Crystal	Space group	Method	Remark	Result
Na3CrF6	P2_1/c	r2SCAN+U shifted to the HSE06 gap	-	lowest photon energy with direct absorption coefficient α_dir ≥ 1 μm⁻¹ 6.11 eV; calculated absorption onset energy minus bandgap 0.11 eV; lowest photon energy with direct absorption coefficient α_dir ≥ 10 μm⁻¹ 8.66 eV; α at 589 nm (direct transitions only) 0.00 per μm; theoretical maximum power conversion efficiency of a 0.5 μm thick solar cell from direct absorption 0.0 %
Yb4Rh7As6	Im-3m	r2SCAN	-	calculated E_gap with SO coupling 0.00 eV
Y4SbAs2P	P2/m	r2SCAN+rVV10	-	mean Y Bader volume 15.7 Å³; mean Sb Bader volume 38.4 Å³; mean As Bader volume 33.9 Å³; mean P Bader volume 33.0 Å³
Hf2Co4P3	P-62m	r2SCAN	-	Hf 5d partial density of states at the Fermi level per eV per Hf atom 0.22; Co 3d partial density of states at the Fermi level per eV per Co atom 0.57; P 3p partial density of states at the Fermi level per eV per P atom 0.14
Zr5Pb3	P63/mcm	r2SCAN	-	C11 177 GPa; C12 104 GPa; C13 44.5 GPa; C33 204 GPa; C44 41.3 GPa
Fr3NdSb2O6	P-3m1	HSE06	4f levels left out	calculated smallest direct gap 3.95 eV; calculated E_gap with SO coupling 3.85 eV; calculated spin-orbit-corrected direct band-gap energy 3.88 eV
Cu2MgTe3	P2_1/m	r2SCAN+rVV10	-	plasma frequency ωp 4.31 eV; vF,rms 8.24 ×10⁵ m/s; ρ0 × λ 25.5 ×10⁻¹⁶ Ω m²; smallest intraband plasma frequency 0.68 eV; largest principal plasma frequency 7.31 eV; best-axis ρλ 9.63 ×10⁻¹⁶ Ω m²
CdCo(AsO4)(OH)	Pnma	r2SCAN+U shifted to the HSE06 gap	-	static index of refraction (electronic only) 1.87; ε∞ 3.50; refractive index n (λ = 589 nm) 1.91; Δn (long-wavelength limit) 0.040; double refraction for 589 nm light 0.044; lowest photon energy with direct absorption coefficient α_dir ≥ 1 μm⁻¹ 4.07 eV